Calculated properties

Within PBEsol, the Ge<sub>Al</sub> defect in orthorhombic ordered Rb<sub>0.5</sub>K<sub>0.5</sub>AlF<sub>4</sub> (Cmmm, No. 65) (site fraction 1/4) is found to have a net spin magnetic moment per cell of 1 Bohr magnetons and a maximum local spin moment of 0.223 Bohr magnetons.
Within PBE, hexagonal HfWN<sub>2</sub> (P-6, No. 174) (remark: doubtful: it includes the strain energy of another functional's geometry) is found to have a formation enthalpy of -1.08 eV/atom.
The (010) surface plane of orthorhombic Au<sub>2</sub>O<sub>3</sub> (gold sesquioxide) (Fdd2, No. 43) (slab thickness = 9.7 Å) was studied in PW91, where its γ<sub>surf</sub> equals 1.24 J/m2.
rhombohedral BiIn<sub>2</sub>GaO<sub>6</sub> (R3, No. 146) was studied in HSE06@PBE, where its calculated largest energy gap near the Fermi level equals 3.080 eV and its calculated HOMO-LUMO gap equals 3.080 eV.
Within PBE, the neutral Sb<sub>Ni</sub> defect (site 2 of 2) in rhombohedral InSbNi<sub>2</sub>O<sub>6</sub> (R3, No. 146) (40-atom supercell) (remark: not the ground state) is found to have a net spin magnetic moment per cell of 13.07 Bohr magnetons and a maximum local spin moment of 1.535 Bohr magnetons.
Within PBE, a thin film exposing the (10-10) face of CrSb (chromium monoantimonide) (thickness of about 10 Å, with substitution of the outermost Sb by P) is found to have a vacuum work function of 4.61 eV.
Within PBE, α-titanium (P6<sub>3</sub>/mmc, No. 194) is found to have a bulk resistivity × MFP, c direction of 10.18 10⁻¹⁶ Ω m².
CoNi2Si6 (Immm) was studied in PET-OMat-S (machine-learned potential), where its average volume per atom equals 13.0 A^3/atom.
The neutral V<sub>Y</sub> defect (site 1 of 2) in monoclinic ordered YTa<sub>0.5</sub>Nb<sub>0.5</sub>O<sub>4</sub> (C2, No. 5) (vs. pure elements, 24 atoms/cell) was studied in SevenNet-l3i5 (machine-learned potential), where its E<sub>f</sub> equals 13.91 eV.
Within PBEsol, the (110) surface of BTaO4 (I41/amd) (6.6 Å film) is found to have an electron affinity (EA) of 4.65 eV.
monoclinic Se<sub>2</sub>S (C2, No. 5) was studied in r2SCAN+D3(BJ) (remark: doubtful), where its m<sub>h</sub>* (harmonic average over directions) equals 0.378 m0.
A 2D sheet of trigonal ordered GaTe<sub>0.5</sub>Se<sub>0.5</sub> (P3m1, No. 156) (3-layer slab) was studied in revPBE+D3(BJ) (remark: doubtful), where its electron affinity (EA) equals 4.00 eV.